Compound; Symmetry; System; Theory; Remark; Result
low-density a-InGaZnO4 (ρ = 5.24 g/cm³); -; "Ga atom (with a share of the trapped electrons; neighbours O at 1.86, 1.93 and 1.93 Å; nearest metal Ga at 2.55 Å; 1.32 Å from the defect) at an O vacancy (charge 0; the missing O was bonded to 2 Ga and 1 Zn; nearest metals Ga at 1.3 Å, Ga at 1.5 Å, Zn at 3.1 Å, Ga at 3.9 Å and In at 3.9 Å)"; LAK on r²SCAN geometries; "such values missed their lab check; a learned potential made the glass"; "quadrupole coupling C_Q of ⁷¹Ga -15.1 MHz; field-gradient asymmetry η 0.58"
Cd1 Mg3 Te4; P-43m, #215; point defect Li_Mg, an ordered alloy; HSE06; not checked against measurements; "highest stable charge 1 e; lowest stable charge -1 e"
gas-phase dissociative ionization e⁻ + Co(CO)2(NO)(NCMe) → Co(CO)2(NCMe)⁺ (rearranged) + NO + 2 e⁻; -; NCMe: acetonitrile; B2GP-PLYP-D3(BJ)//ωB97X-D3(BJ); not checked against measurements; thermochemical threshold energy at 0 K 7.31 eV
amorphous oxide of In and Zn in the atomic ratio 1:5; -; "Zn atom (bonded to 4 O; 2.37 Å from the defect) at interstitial H (charge +1; as a hydroxyl; nearest metals Zn at 2.4 Å, Zn at 2.4 Å, Zn at 2.5 Å, Zn at 2.6 Å and Zn at 2.7 Å)"; LAK on r²SCAN geometries; "such values missed their lab check; a learned potential made the glass; includes a lasting rearrangement of the glass"; quadrupole coupling C_Q of ⁶⁷Zn -14.7 MHz
freestanding ZrO2 membrane with (001) faces and 6 cation layers, derived from the polar oIII polymorph (Pca2_1); -; polar axis c, 1×2 cell, with 2 × (OH⁻ added on the positive face and H⁺ added on the negative face), doped with 2 Lu for Zr and 1 O vacancy per 53 Å² cell, dopants in the outermost cation layer at the polarization's negative face; r²SCAN+rVV10; not checked against measurements; "mean change on doping in the bond vectors of cation layer 1 (counted from the polarization's positive face) 0.01 Å; mean change on doping in the bond vectors of cation layer 2 (counted from the polarization's positive face) 0.01 Å; mean change on doping in the bond vectors of cation layer 3 (counted from the polarization's positive face) 0.04 Å; mean change on doping in the bond vectors of cation layer 4 (counted from the polarization's positive face) 0.15 Å; mean change on doping in the bond vectors of cation layer 5 (counted from the polarization's positive face) 0.37 Å; mean change on doping in the bond vectors of cation layer 6 (counted from the polarization's positive face) 0.40 Å"
β-gallium(III) oxide; C2/m, #12; Ti_Ga–V_O, on the Ga site with 6 O neighbours at a mean 2.00 Å and the O site with 4 Ga neighbours at a mean 2.01 Å, net spin 1 μB at charge +2 and 0 μB at charge +1, in a metastable form at charge +1; HSE06; "one charge is never the lowest (negative U); it has rearranged away from the named sites; the pair isn't bound at some charges; the host also self-traps holes; such energies were too low in their lab check"; vertical emission energy if radiative (hole capture at charge +1) 1.24 eV
Cu atom migration along the coincidence-matched Rh(111)/TiN(111) heterointerface with Ti-terminated TiN; -; matched at 16:13 surface cells, rotated by 13.9°, TiN strained by -0.4% and -0.4%; RPBE; "the same calculation in r2SCAN missed its lab check; an idealized interface; metastable, as the host can rebuild around the defect"; energy of the pair of substitutional Cu and a vacancy on Rh sites above the most stable state of Cu there 1.32 eV
gas-phase conversion of InF3 to In(OOH)F2 via protonolysis by H2O2 with release of HF; -; -; CCSD(T)//ωB97X-D3(BJ); -; reaction enthalpy at 298 K 12.0 kJ/mol
aqueous cleavage of the Ge-Ge bond of Ge(OGeH3)(GeH3)2-GeH3 (a cluster model of germanium under its native oxide) by HF; -; 3 further explicit waters, etchant at 1 mol/L, direct path with no adduct; B3LYP-D4/C-PCM; "this method missed its lab check; ωB97M-V's barriers for Ge and SiGe are far above those from measured etch rates"; Gibbs energy rise at 25 °C (between the two points that set ωB97M-V's barrier) 144.0 kJ/mol
the reaction SiH3CH3* → CH3* + SiH3* on Si-terminated C54-TiSi2(111) precovered with 8.8 Si per nm²; -; 1.36 nm² cell; rev-vdW-DF2; -; "C-Si distance in the transition state (breaking bond) 2.24 Å; magnitude of the transition state's imaginary frequency (rigid slab) 292 cm-1; net Bader charge on the adsorbate in the transition state 0.01 e; zero-point correction to the forward barrier -0.04 eV"
ScF3(100) at its sixfold site; -; reaction Sc* + 3 F* + Si(CH3)3(OCH3)(g) → Sc vacancy + ScF2(OCH3)(g) + SiF(CH3)3(g) at a top Sc atom (originally bonded to 6 F), 1.62 nm² cell; rev-vdW-DF2//r²SCAN+rVV10; "r2SCAN+rVV10 missed its lab check on which materials etch; includes a rearrangement of the surface; the vacancy's form may be peculiar to r2SCAN+rVV10"; overall reaction energy per atom removed 4.30 eV
NiSi(010) (clean surface, Pnma indexing, b = shortest axis); -; Br atom (bonded to Si of the surface) of reacted TiBr4 (split into Br3Ti (on Ni and Si) and Br (on Si)), coverage 0.89 per nm²; r²SCAN on r²SCAN+rVV10 geometries; "the thin slab distorts; the surface is metastable, as it has a lower form; other products may be lower"; "Bader charge of Br (ground state) -0.67 e; Bader charge of Br (with the core hole, counting its charge) -0.04 e; adsorbate's gain of Bader electrons with the core hole (which overstates the charge transfer) 0.47"
In-Ga-Zn oxide (amorphous, 3:2:1 metal atomic ratio); -; "O atom (bonded to 4 In; 3.33 Å from the defect) at an O vacancy (charge 0; the missing O was bonded to 3 In; nearest metals In at 1.9 Å, In at 1.9 Å, In at 2.5 Å, In at 3.0 Å and Ga at 3.4 Å)"; r²SCAN; "not checked against measurements; a learned potential made the glass; with the core hole its sign may differ"; "initial-state O 1s binding-energy shift (relative to its element's mean in the defect-free film) -0.10 eV; initial-state O 1s binding-energy shift (relative to the same atom without the defect) 0.11 eV"
gas-phase ion-pair formation e⁻ + Te(NH2)(NHtBu) → Te(NHtBu)⁺ + NH2⁻ + e⁻; -; -; r²SCAN-D4//ωB97X-D3(BJ); "not checked against measurements; a ground state's spin is unsure"; thermochemical threshold energy at 0 K 8.93 eV
hydroxyl-terminated α-Al2O3(0001) (15.3 μ-OH/nm²); -; "band of the O-H stretch of hydrogen-bonded OH bonded to two Al (the higher in wavenumber of 2 such; one mode per cell) at the reacting site before the step O-SiMe3* + Al2Me6 → O-Al2Me5* + SiMe4 (earlier: SiMe3(NMe2) binds at O-H and loses NMe2 as HNMe2), 1.4 nm² cell"; r²SCAN+rVV10; -; "mean length of the stretching bonds 0.956 Å; Cartesian force constant between the bond's two atoms (along the bond) 50.2 eV/Å²; hydrogen-bond length from H to C 2.00 Å"
wurtzite gallium(III) nitride; P63mc, #186; Be_Ga–F_i, charge -1, Cs symmetry, local vibrational mode: the 6th highest of 7, in a phonon gap; r²SCAN; its lab check passed, but had no case like this; harmonic wavenumber 483 cm-1
aqueous-phase Si–N bond cleavage of Si(OSiH3)(NH2)2–NHSiH3 (silicon oxynitride cluster) by HF alongside H3PO4; -; 3 further explicit waters, etchant at 1 mol/L, its parts already together, associative path; ωB97M-V/SMD//B3LYP-D4; "this method missed its lab check; in ωB97M-V/SMD it lies below a neighboring minimum, so is no barrier from that side"; Gibbs energy of the second transition state relative to the separated reactants (H transfer, 25 °C) -47.0 kJ/mol
In-Ga-Zn oxide (amorphous, 2:1:3 metal atomic ratio); -; "O atom (bonded to 3 In and 1 Zn; 3.63 Å from the defect) at interstitial H (charge +1; as a hydroxyl; nearest metals Ga at 2.5 Å, In at 2.5 Å, Ga at 2.8 Å, Zn at 2.9 Å and In at 2.9 Å)"; LAK on r²SCAN geometries; "such values missed their lab check; a learned potential made the glass"; quadrupole coupling C_Q of ¹⁷O 3.83 MHz
heavily zinc-doped GaSb (F-43m, 1.1×10²¹ dopant atoms/cm³ on 6.25% of the gallium sites); -; periodic array of neutral dopants, at the undoped r2SCAN+rVV10 lattice, no spin-orbit coupling; HSE06 on r²SCAN geometries; this method missed its lab check; "rise of the absorption edge 0.682 eV; optical effective mass of the holes 0.348 m_e; unscreened plasma energy 2.09 eV"
single O vacancy in the near-interface region of an amorphous SiO2/(-201)-oriented β-Ga2O3 structure; -; 4.2 Å into the amorphous SiO2 from interface 2, at a site bonded to 2 Si; HISS; "one site in one model; the same calculation in HSE06 missed its lab check"; "transition level above valence band of β-Ga2O3 (+2/+1) 3.73 eV; transition level above valence band of β-Ga2O3 (+1/0) 4.27 eV"
hydroxylated (-111) surface of monoclinic HfO2, bearing 2.3 terminal and 2.3 bridging OH groups per square nanometre; -; "reaction O-H* + Ru(EtCp)(dmpd) → O-Ru(EtCp)* + Hdmpd (first ligand exchange; dmpd = 2,4-dimethylpentadienyl), 1.31 nm² cell"; RPBE//r²SCAN+rVV10; "r2SCAN+rVV10 missed its lab check on barriers; the saddle may be that of another motion"; "activation barrier (largest rise from a minimum to a saddle) 1.53 eV; transition-state energy (relative to the separated reactants) 1.98 eV; reverse barrier (largest rise from a minimum to a saddle) 0.62 eV"
otherwise H-covered Ge(001)-2×1; -; "reaction C(CH3)3* → H* + CH2C(CH3)2(g) (β-hydride elimination; the group's β H atom goes to the Ge atom that bore the alkyl) at the two atoms of one dimer (Ge-C(CH3)3 and Ge-H), 2.56 nm² cell"; rev-vdW-DF2//r²SCAN+rVV10; not checked against measurements; reaction energy (to the separated products) 1.26 eV
bilayer of BiTeCl (Te-Bi-Cl from the bottom) on BiTeCl (Cl-Bi-Te from the bottom) in AcB BaC stacking; -; sites lettered from the bottom, anions in capitals; optB86b-vdW; "not checked against measurements; sensitive to the choice of valence shells"; "energy relative to AcB CbA stacking 94.79 meV per unit cell; interlayer spacing between the facing atomic planes 3.993 Å"
cobalt disilicide; Fm-3m, #225; B bound to the Si vacancy, B next to 4 Co and 3 Si; RPBE on rescaled r²SCAN geometries; "not checked against measurements; the lowest interstitial has a host atom off its site, which may take a high barrier to reach; in the undisturbed crystal it would dissolve less, bind to vacancies much more strongly and perhaps move faster"; "binding energy of interstitial B to the vacancy (positive if they attract, without zero-point energy) 1.23 eV; binding energy of interstitial B to the vacancy (positive if they attract, with zero-point energy from r2SCAN) 1.22 eV"
As2 Ga1 In1; -; struck Ga lattice atom, CuAu-ordered zinc blende structure, bonded to 4 As, 144-atom cell at 0 K, kicked along [-0.75 1 0.93], 65° from pointing at a bonded neighbour, on a line that passes 2.0 Å from the In atom 3.6 Å ahead, one trajectory after a recoil of 8.29 eV; r²SCAN molecular dynamics; -; "potential energy over the perfect crystal's (at 58.42 fs) 4.56 eV; potential energy over the perfect crystal's (at 89.14 fs) 5.75 eV; potential energy over the perfect crystal's (at 135.65 fs) 5.74 eV; potential energy over the perfect crystal's (at 195.65 fs) 6.87 eV; potential energy over the perfect crystal's (at 293.15 fs) 6.21 eV; potential energy over the perfect crystal's (at 435.65 fs) 6.06 eV"
molybdenum phosphide; P-6m2, #187; vacancy-assisted Ag migration, on Mo's site, paired with a vacancy of Mo; r²SCAN; a structure wasn't relaxed in its final electronic state; "Bader charge of Ag (in the lowest state) 0.25 e; magnetic moment of Ag (in the lowest state) 0 μB; relaxation volume (in the lowest state) 3.9 Å³; shortest Ag-P distance (in the lowest state) 2.53 Å; shortest Ag-Mo distance (in the lowest state) 3.17 Å"
Ge-centred dangling bond with Si₂Ge back-bonds near the SiO2/Si0.5Ge0.5(001) interface with Si0.5Ge0.5 at its own relaxed lattice constant; -; 1.4 Å into the Si0.5Ge0.5 from interface 1, total charge 0, reaction: Ge-Cl + H2O → Ge-OH + HCl; r²SCAN + transition-state theory with a kT/h prefactor; "one path at one site in one model; an end point may not be fully relaxed; more than one step, with one saddle converged; not checked against measurements"; "log10 of the zero-point-corrected forward rate per second (at 125 °C) 3.7; log10 of the zero-point-corrected forward rate per second (at 400 °C) 7.7"
GaAlAs2 (P-4m2) with Si on 3.12% of the Ga sites (3.4×10²⁰ cm⁻³); -; ordered alloy, periodic array of neutral dopants, at the undoped r2SCAN lattice, no spin-orbit coupling; r²SCAN; the same calculation in HSE06 missed its lab check; computed change in the band gap on doping (between the host-like band edges) -0.047 eV
bare rutile GeO2(110); -; "etch step *GeCl2 + HCl(g) → *GeCl2-Cl + H (on 1 O) (HCl splitting its H-Cl bond; once the site has reacted with 2 HCl), 1.07 nm² cell"; r²SCAN+rVV10; "not checked against measurements; other bonds change too; sensitive to the slab's thickness"; reverse barrier 1.39 eV
gaseous AlCl3(SMe2); -; name: trichloro(dimethyl sulfide)aluminium; binary-encounter-Bethe (BEB) theory on Hartree-Fock orbitals with an ωB97M-V threshold; this method missed its lab check; peak total electron-impact ionization cross section 20.3 Å²
C2/m β-Ga2O3 with 4.17% V-for-Ga substitution (1.6×10²¹ dopants per cm³); -; periodic array of neutral dopants, site beside 6 O, at the undoped r2SCAN lattice, site symmetry m, no spin-orbit coupling; HSE06 on r²SCAN geometries; not checked against measurements; dopant scattering potential for electrons (rms matrix element times cell volume, between states 0.67 Å⁻¹ apart and 1.21 eV from the band edge) 55 eV Å³
MgO; Fm-3m; Ga on Mg's site next to Ga on Mg's site, in its lowest form at each charge; DD-r²SCAN; not checked against measurements; "relaxation volume (charge 0) 12.2 Å³; slope of the formation energy with tensile biaxial strain in the (001) plane (charge 0, minimum over orientations) -194 meV/%; slope of the formation energy with tensile biaxial strain in the (001) plane (charge 0, maximum over orientations) -188 meV/%; slope of the formation energy with tensile strain under uniaxial stress along [110] (charge 0, minimum over orientations) -113 meV/%; slope of the formation energy with tensile strain under uniaxial stress along [110] (charge 0, maximum over orientations) -63 meV/%"